Task: estimate the DFT-PBEsol result for the band of the O-H stretch of hydrogen-bonded OH bonded to Mo and Si (one mode per cell) at the reacting site after the step Mo(CO)6 → Mo(CO)5* + CO on α-cristobalite SiO2(101) with 4.9 single silanols per nm² (1.6 nm² cell) (remark: the product may have lower forms).
Answer: mean length of the bonds involved in the stretch 0.996 angstrom

Task: estimate the r2SCAN+rVV10 result for a C atom (in a molecule with no bond to the surface; bonded to H and 2 O) of intact adsorbed HCOOH on β-Si₃N₄(0001) surface with 6.0 NH₂ and 6.0 NH groups per nm² (at a coverage of 0.67/nm²).
Answer: bond length d(C-H) 1.10 angstrom, length of the shortest carbon–oxygen bond 1.22 angstrom, longest C–O bond 1.31 angstrom and vertical offset Δz from the highest non-H atom of the pre-adsorption surface 2.7 angstrom

Q: What does PBEsol ΔSCF on r2SCAN+rVV10 geometries give for a C atom (in C5H5Ru; bonded to H, 2 C and Ru; one of 5 alike) of the adsorbed product of the step RuCp2 → Ru(C5H5)* + C5H5* on pristine TiN(100) (at a coverage of 0.86/nm²) (remark: its lab check passed, but had no case like this; the product may have lower forms)?
A: The C 1s binding energy (referenced to the Fermi level, calibrated to one measured line) is 284.82 eV.

Task: estimate the B3LYP-D4/C-PCM result for the first activated complex in the rupture of the Si-O bond of the SiO₂ model cluster Si(OH)₃-OSiH₃ by the F⁻ anion in aqueous medium (6 further explicit waters, etchant at 1 mol/L, associative path; at this point: Si-F forms).
Answer: Si–O distance to the leaving group 1.658 angstrom, absolute value of the imaginary frequency 169 cm-1, forming Si–F bond distance 2.276 angstrom and attack angle relative to the bond to the leaving group 176 deg

Task: estimate the rev-vdW-DF2 result for CNH₂ adspecies on the Si termination of Mo₃Si(110).
Answer: shortest C–Si bond length between adsorbate and surface 1.84 angstrom, shortest C–Mo bond length between adsorbate and surface 2.12 angstrom, shortest N–Mo bond length between adsorbate and surface 2.28 angstrom, adsorbate C–N bond length 1.41 angstrom and maximum N-H bond length within the adsorbate 1.03 angstrom

Task: estimate the scalar-relativistic LDA result for a neutral Sc atom interacting with a neutral Zn atom in vacuum (zero of energy at infinitely separated atoms, lowest electronic state obtained) (remark: not checked against measurements).
Answer: interaction potential at an internuclear distance of 0.5 Å 1126.6 eV, interaction potential at an internuclear distance of 0.6 Å 591.5 eV, interaction potential at an internuclear distance of 0.7 Å 336.8 eV, interaction potential at an internuclear distance of 0.8 Å 205.6 eV, interaction potential at an internuclear distance of 0.9 Å 130.7 eV and interaction potential at an internuclear distance of 1 Å 84.15 eV

Q: What does LAK + Landauer transport give for the Σ31 (651)[-111] symmetric tilt grain boundary in bcc Ta (remark: the same calculation in r2SCAN missed its lab check; may depend on the cell's size)?
A: The RA is 0.571 fΩ m², the mean electron reflectivity is 48.2 % and the Landauer conductance per unit area is 0.8451 ×10¹⁵ S/m².

Task: estimate the r2SCAN on HSE06 geometries result for a tantalum interstitial defect (Taᵢ) in 4H-carborundum (4H polytype, charge 0, spin 1/2, about C3v symmetry, nucleus: Si with 4 C at 1.86 to 1.88 Å, 4.98 Å from the atom with the most spin, mean of 3 alike) (remark: the isotropic part lacks core polarization).
Answer: A_iso(²⁹Si) -10.7 MHz and axial spin-dipolar term b of the ²⁹Si A-tensor (A∥ = a_iso + 2b) -0.48 MHz